Computed values

## SnGeSeTe (space group R3m), +2% uniaxial strain along [0001]
MACE-MPA-0 (machine-learned potential) results
volume: 29 Å³/atom

## Sc4SSe3Te2, sheet
PBE results
mean distance to the nearest neighbour: 2.695 Å
height between the outermost atoms: 6.671 Å
lattice constant a: 3.916 Å
lattice constant b: 6.778 Å
mean distance from the Sc site to its 6 nearest neighbours: 2.772 Å

## VMoN2 (space group P3m1, no. 156), -1.5% biaxial strain in the (0001) plane
MACE-MPA-0 (machine-learned potential) results
volume: 9 Å³/atom

## In4N3Cl3 (space group Cm, no. 8), +1% biaxial strain in the (001) plane, other dimensions held
PET-MAD-S 1.6+D3(BJ) (machine-learned potential) results
energy relative to the unstrained cell: 1.771 meV/atom
mean in-plane stress, positive in tension: 1.329 GPa